a-InGaZnO₄ (cooling rate 270 K/ps), Zn atom (bonded to 4 O at 1.99 to 2.05 Å), non-defective cell, melt-quench realization 4 / LAK on r2SCAN geometries (remark: such values missed their lab check; a learned potential made the glass) / quadrupole coupling C_Q of ⁶⁷Zn 23.3 MHz
amorphous ternary oxide containing indium and gallium in a mole ratio of 1 to 2, Ga atom (bonded to 5 O at 1.86 to 2.06 Å) (the lower in coupling of 2 such), non-defective cell, melt-quench realization 1 / DFT (r2SCAN) (remark: such values missed their lab check; a learned potential made the glass) / quadrupole coupling C_Q of ⁷¹Ga -21.7 MHz / field-gradient asymmetry η 0.48
Ni2Al3 [P-3m1], O migration by the interstitial mechanism, at the highest saddle for diffusion in three dimensions, O next to 3 Al and 2 Ni / DFT (r2SCAN) / vibrational energy ħω of O in the fixed host (lower of two modes across the path) 72 meV / vibrational energy ħω of O in the fixed host (higher of two modes across the path) 82 meV
gas-phase dissociative ionization e⁻ + BiPh2 → BiPh⁺ + Ph + 2 e⁻ / r2SCAN-D4//ωB97X-D3(BJ) (remark: not checked against measurements) / thermochemical threshold energy at 0 K 9.33 eV
gas-phase reaction GaMe(NH2)2 → Ga(NH2)2 + Me / PBE0-D3(BJ) (remark: a structure keeps a stray imaginary mode) / Ga-C distance to the leaving ligand in the reactant 1.943 Å / total Wiberg-Mayer bond order to the leaving ligand 0.89 / relaxed force constant of the bond that breaks 247 N/m / Bader charge on the leaving ligand in the reactant -0.40 e / electronic dissociation energy to unrelaxed fragments 372 kJ/mol
fcc metallic rhodium, Cr-vacancy pair (CrRh–VRh), at the global minimum of its migration energy profile / DFT (PBEsol) / local moment on the solute 1.0 μB / change in the total moment from the defect 0.5 μB
the reaction cyclo[CCHCHCHCHCH]* → CHCHCHCHCHC* on Ru/Si-terminated CsCl-type RuSi(110) / rev-vdW-DF2 (remark: not checked against measurements) / reaction energy (each species adsorbed separately) 0.96 eV
gas-phase dissociative electron attachment e⁻ + Se(NMe2) → Se⁻ + NMe2 / B2GP-PLYP-D3(BJ)//ωB97X-D3(BJ) (remark: not checked against measurements) / thermochemical threshold energy at 0 K 0.56 eV
unmodified β-Ga₂O₃(010) surface, reaction Ga* + 3 CH3COOH(g) → Ga vacancy holding 3 H + Ga(CH3COO)3(g) at a top Ga atom (originally bonded to 3 O), surface area of 1.37 nm² per cell / r2SCAN+rVV10 (remark: this method missed its lab check on which materials etch; the surface is metastable, as it has a lower form) / overall reaction energy per atom removed -3.66 eV
N occupying the oxygen site in amorphous 3:1:2 In-Ga-Zn oxide, first coordination shell of the O site before defect formation: Ga 1.85 Å, Zn 2.02 Å, Zn 2.05 Å, In 2.11 Å / HSE06 (relaxed in HSE06) (remark: a learned potential made the glass; not checked against measurements, and a related check on crystals missed; one site in one model) / reaction energy of filling the O vacancy (negative if favourable) (from ½N2, charge 0 when empty and -1 when filled, Fermi level at the conduction band minimum) 1.01 eV / reaction energy of filling the O vacancy (negative if favourable) (from ½N2, charge +2 when empty and -1 when filled, Fermi level at the conduction band minimum) 1.49 eV
HCHO/Mo(110), clean surface, molecular adsorbate, areal density 0.89 nm⁻² / vdW-DF2 / shortest bond from adsorbate O to surface Mo 2.14 Å
alpha-Al2O3 [R-3c], Sn on Al's site, in its lowest form at each charge / DD-r2SCAN (remark: not checked against measurements) / transition level above valence band (+1/-1) 7.25 eV / pressure coefficient of the transition level's height above the valence band (+1/-1) 24 meV/GPa / pressure coefficient of the transition level's depth below the conduction band (+1/-1) 26 meV/GPa
bare wurtzite ZnO(10-10), reaction Zn* + Al(C2H5)3(g) → [1 Al in Zn's place, with 1 C2H5 adsorbed]* + Zn(C2H5)2(g) at a top Zn atom (originally bonded to 3 O), 1.34 nm² cell / r2SCAN+rVV10 (remark: not checked against measurements) / reaction energy of the conversion -2.84 eV
amorphous ternary oxide containing indium and zinc in a mole ratio of 5 to 1, O atom (bonded to 3 In; 2.25 Å from the defect) at interstitial H (charge -1; as a hydroxyl; nearest metals In at 2.4 Å, In at 2.7 Å, In at 2.7 Å, In at 2.7 Å and In at 2.8 Å) / DFT (r2SCAN) (remark: such values missed their lab check; a learned potential made the glass; it may ionize in a larger cell; metals trap two of the electrons, and in HSE06 such forms are almost never as stable as charge +1) / quadrupole coupling C_Q of ¹⁷O 5.51 MHz / field-gradient asymmetry η 0.24
3R-molybdenum(IV) sulfide, As substitutional on Mo (AsMo), μi = μi(pure element) for every species / r2SCAN+rVV10 with HSE06 band edges (remark: not checked against measurements) / formation energy with Fermi level in mid gap 5.46 eV / most stable charge with Fermi level in mid gap -1 e
gaseous WHF2⁻, triplet, anion of: difluorohydridotungsten / ωB97X-D3(BJ) (remark: a ground state's spin is unsure) / Hirshfeld charge on the W atom -0.17 e / Hirshfeld charge on the H atom -0.18 e / least positive Hirshfeld charge on one F atom -0.34 e / most positive Hirshfeld charge on one F atom -0.32 e / Hirshfeld spin population on the W atom 1.85 / Hirshfeld spin population on the H atom 0.04
polar orthorhombic (Pca21) Hf0.5Zr0.5O2 with Eu on 18.8% of the cation sites and compensating vacancies on 4.69% of the O sites, stress-free, one quasi-random Hf13Zr13Eu6O61 cell / r2SCAN+rVV10 (remark: not checked against measurements; the polar phase is strongly distorted; a more distorted form of the stress-free polar phase is lower) / Hill bulk modulus 197 GPa / Hill shear modulus 81 GPa
Al-site S at the commensurate Al₃Sc(111)/TiN(111) heterointerface, N-terminated on the TiN side, solute coverage 1 atom per 0.87 nm², 1:4 coincidence cell, 0° rotation, TiN strained -3.4% and -3.4% / RPBE (remark: the same calculation in r2SCAN missed its lab check; an idealized interface, with no sites tried inside the TiN; the conductor would break within itself first) / Rice-Wang change in the work of separation per solute atom (negative if embrittling) (solute on the TiN fracture surface) 1.48 eV
Σ3 (111)[1-10] symmetric tilt grain boundary in rock-salt TiC / RPBE (remark: not checked against measurements) / work of separation 8.15 J/m²
decomposition of surface-bound CH₃C(CH)OH to surface-bound CH₂C(CH)OH and hydrogen adatom on Pt(111) / rev-vdW-DF2 / C-H distance in the transition state (breaking bond) 1.50 Å / magnitude of the transition state's imaginary frequency (rigid slab) 774 cm-1 / net Bader charge on the adsorbate in the transition state 0.14 e / zero-point correction to the forward barrier -0.13 eV
gas-phase dissociative electron attachment e⁻ + InMe(OMe)2 → InMe(OMe) + OCH3⁻ / CCSD(T)//ωB97X-D3(BJ) (remark: not checked against measurements) / thermochemical threshold energy at 0 K 1.65 eV
pristine TiN(100), reaction RuCp2 → C10H9Ru* + H* (by C-H scission, with the H going to the surface's N; RuCp2 = bis(cyclopentadienyl)ruthenium) at a full inhibitor layer of 3-hexyne (bound by hexyne → C6H9* + ½ H2; 2.8 per nm²), less one molecule per cell,, A = 1.78 nm², P = 10 Pa / transition-state theory on r2SCAN+rVV10 (remark: not checked against measurements; with estimated vibrations) / log10 of the prefactor of the reaction from the adsorbed state in s⁻¹ (250 °C) 12.8 / log10 of the rate constant of the reaction from the adsorbed state in s⁻¹ (250 °C) 0.9
NaCl-type AlN with 4.17% Ca and 4.17% Si substitution on the cation sublattice, cell and ions relaxed to zero stress, single Al₄₄Ca₂Si₂N₄₈ SQS cell / r2SCAN+rVV10 / effective coordination number of Al 5.9 / mean bond length of Al 2.025 Å / effective coordination number of Si 6.0 / mean bond length of Si 1.948 Å / effective coordination number of Ca 6.0 / mean bond length of Ca 2.206 Å
lone Ga ad-atom directly on GaN(101̄0), with no layer in between / HSE06+D3(BJ)//r2SCAN+rVV10 (remark: the same calculation in r2SCAN+rVV10 missed its lab check on metal adatoms; D3's coefficients switch near this geometry) / adsorption energy from the free atom (negative if bound) -2.461 eV